First-principles data

* Ru(0001) with a quarter monolayer of I: RPBE (remark: the added element's arrangement is assumed) electron work function 4.0 eV